crystal & space group & system & theory & remark & result & expt. \\
\hline
Ba2TiPbO6 & Fm-3m & - & SCAN & - & average volume per atom 14 Å³/atom & - \\
Pd2HgAg & C2/m & - & PBE & without LO-TO splitting & highest Γ-point phonon frequency 182 cm^-1 & - \\
cubic LaAlO3 & Pm-3m & ε_biax = +0.8% in the (001) plane & PW91 & doubtful & m_h* (harmonic average over directions) 0.909 m0 & - \\
Na6AsPS4Se4 & P1 & ε_biax = +1% in the (001) plane & HSE06@PBE & - & calculated lowest direct band-gap energy E_dir 1.998 eV & - \\
Mn2ReCSn & P4/mmm & ε_biax = -0.5% in the (001) plane & PBEsol & - & out-of-plane strain normal to (001) 0.199 % & - \\
Cd3SeTe2 & P3m1 & 4.5 GPa & LDA & without LO-TO splitting & highest Γ-point phonon frequency 209 cm^-1 & - \\
SnMgO2 & - & 2D sheet & r²SCAN & doubtful & ionization energy 3.7 eV & - \\
forsterite (Mg2SiO4) & Pnma & +0.75% uniaxial strain along [100] & PBE & - & calculated energy gap 4.7 eV & unstrained Mg2SiO4 (forsterite, Pnma): band gap 8.8 eV \\
zincblende SiGe & - & (001) in-plane biaxial strain of +1.5%, no out-of-plane cell relaxation & SevenNet-0 (machine-learned potential) & - & strain energy per atom 5.180 meV per atom; direction-averaged in-plane stress σ_ip (positive for tension) 2.448 GPa & - \\
CdSiMoO6 & P312 & uniaxially strained by +3.6% along [1-100], zero transverse strain & PBE & - & calculated energy gap 1.6 eV & - \\
WMo2S6 & - & 2D sheet & RPBE+SOC & - & ionization energy 5.7 eV & - \\
Ta4NbN5 & P-6m2 & - & PBEsol & - & a 2.926 Å; unit cell dimension c 14.34 Å; mass density 13.85 g/cm^3; mean NN distance 2.213 Å & - \\
mu-phase Ta7Fe6 & - & - & WC & - & total magnetic moment per atom 0.5 μB/atom & - \\
Nb2W5 & C2/m & ε_biax = -1.5% in the (010) plane & MACE-MPA-0 (machine-learned potential) & - & strain energy per atom 11.78 meV per atom; direction-averaged in-plane stress σ_ip (positive for tension) -7.810 GPa & - \\
TaSTe & F-43m & in the ReSTe lattice & PBE & doubtful & mean density of states in a window of roughly ±0.4 eV centred on E_F 0.654 states/eV per atom & - \\
MgCdSc4O8 & F-43m & - & PBEsol & - & electron effective mass m* 0.43 m0 & - \\